When Ca1 F1 Sb1 Zn1 [No. 129] is calculated with r2SCAN meta-GGA, the computed minimum vertical band gap in the presence of SOC is 0.37 eV.
When Al2 Ga1 O6 V1 [No. 146] is calculated with r²SCAN+U, the Weiss temperature θW is -16 K.
We ran r2SCAN meta-GGA on Pd3Sb [Pmmn] and found that its interband part of Im ε(ω) at a photon energy of 0.5 eV is 72, its interband part of Im ε(ω) at a photon energy of 0.75 eV is 42, its interband part of Im ε(ω) at a photon energy of 1 eV is 26, its interband part of Im ε(ω) at a photon energy of 1.25 eV is 20, its interband part of Im ε(ω) at a photon energy of 1.5 eV is 16 and its interband part of Im ε(ω) at a photon energy of 2 eV is 15.
We ran r2SCAN meta-GGA on Ca3 Cu1 [No. 62] and found that its DOS at EF is 0.87 per eV per atom.